compound	symmetry	case	functional	remark	result
vanadium carbide (VC)	Fm-3m, cubic	oxygen at an interstitial site (O_i), lowest-energy site, O kicks out C and occupies its site, O coordinated by 6 V and 1 C, host C displaced off-lattice, O referenced to H2O with H2 as by-product	r²SCAN+rVV10 on rescaled r²SCAN geometries	not checked against measurements; run without spin, though r2SCAN would give the crystal moments	solution energy without ZPE correction 2.67 eV; solution energy including r2SCAN zero-point energy 2.43 eV
niobium disilicide (NbSi2)	P6_222, hexagonal	iridium at an interstitial site (Ir_i)	RPBE on r²SCAN geometries	not checked against measurements	Ir defect formation energy (reference: elemental bulk Ir) 2.14 eV
TaSi2	P6222	Sn on Ta's site, rich limits set by the pure elements or spontaneous vacancies, ignoring other compounds	optB86b-vdW on r²SCAN geometries	not checked against measurements	defect formation energy of dissolved Sn, Ta-rich chemical potentials, bulk Sn reference 5.33 eV; defect formation energy of dissolved Sn, Si-rich chemical potentials, bulk Sn reference 3.97 eV
rhodium silicide (RhSi)	Pnma, orthorhombic	germanium-for-rhodium substitution (Ge_Rh)	PBEsol on r²SCAN geometries	not checked against measurements	Ge impurity formation energy, referenced to bulk Ge and bulk Rh 3.04 eV
ZrN	Fm-3m	Be on Zr's site, rich limits set by the pure elements or spontaneous vacancies, ignoring other compounds	PBEsol on r²SCAN geometries	not checked against measurements	defect formation energy of dissolved Be, Zr-rich chemical potentials, bulk Be reference 2.80 eV; defect formation energy of dissolved Be, N-rich chemical potentials, bulk Be reference -0.17 eV
an extra Co atom in borophosphosilicate glass with three B and two P to 14 Si	-	charge 0, mean over cells' lowest sites	DD-PBE0 on r²SCAN geometries	not checked against measurements; the glass is a bond-switching model	E_sol (ref. free Co atom) -1.97 eV
molybdenum disilicide (MoSi2)	I4/mmm, tetragonal	antimony-for-silicon substitution (Sb_Si)	PBEsol on r²SCAN geometries	not checked against measurements; may not be converged with the cell's size	Sb impurity formation energy, referenced to bulk Sb and bulk Si 2.23 eV
glassy HfAl2O5	-	one N2 molecule, lowest-energy interstitial site of one cell, centre 0.98 Å from the nearest pristine host atom, shortest contact with the host N···Hf 2.36 Å	rev-vdW-DF2 on r²SCAN+rVV10 geometries	not checked against measurements; a learned potential made the glass; bonds of the glass change; for the intact gas, which may also react with the glass	dissolution energy (referenced to the free gas, negative if favorable) 0.89 eV
ScAl	Pm-3m, cubic	bismuth-for-scandium substitution (Bi_Sc), chemical potentials bounded by the elemental phases or spontaneous vacancy formation, competing compounds not considered	optB86b-vdW on r²SCAN geometries	not checked against measurements; may not be converged with the cell's size	defect formation energy of dissolved Bi, Sc-rich chemical potentials, bulk Bi reference 2.23 eV; defect formation energy of dissolved Bi, Al-rich chemical potentials, bulk Bi reference 1.28 eV
silver interstitial in amorphous Al2O3	-	charge state +2, EF at midgap, averaged over the lowest-energy site of each cell	PBEsol on r²SCAN geometries	not checked against measurements; a learned potential made the glass; the glass settled further in some cells	formation energy in the Ag-rich limit (bulk Ag reference) 3.46 eV; E_sol (ref. free Ag atom) 0.37 eV
an extra Ir atom in amorphous ZrO2	-	charge 0, mean over cells' lowest sites	r2SCAN	not checked against measurements; a learned potential made the glass	formation energy in the Ir-rich limit (bulk Ir reference) 3.33 eV; E_sol (ref. free Ir atom) -3.77 eV
TiSi2	Cmcm	In on Ti's site	optB86b-vdW on r²SCAN geometries	not checked against measurements	In impurity formation energy, referenced to bulk In and bulk Ti 5.64 eV
titanium diboride (TiB2)	P6/mmm, hexagonal	germanium at an interstitial site (Ge_i)	RPBE on r²SCAN geometries	not checked against measurements; may not be converged with the cell's size; it pushes an atom of B off its site	Ge defect formation energy (reference: elemental bulk Ge) 9.53 eV
zirconium disilicide (ZrSi2)	Cmcm, orthorhombic	beryllium at an interstitial site (Be_i)	PBEsol on r²SCAN geometries	not checked against measurements	Be defect formation energy (reference: elemental bulk Be) 0.91 eV
sodium interstitial in amorphous Ta2N	-	relaxation started from the biggest holes in the network, averaged over sites	PBEsol on r²SCAN geometries	not checked against measurements; a learned potential made the glass; the glass settled further at some sites; an estimate, as the glass settled further at some sites	formation energy in the Na-rich limit (bulk Na reference) 1.80 eV
iridium interstitial in amorphous ZnSnO3	-	charge state +3, EF at midgap, averaged over the lowest-energy site of each cell	r2SCAN	not checked against measurements; a learned potential made the glass	formation energy in the Ir-rich limit (bulk Ir reference) 0.60 eV; E_sol (ref. free Ir atom) -6.50 eV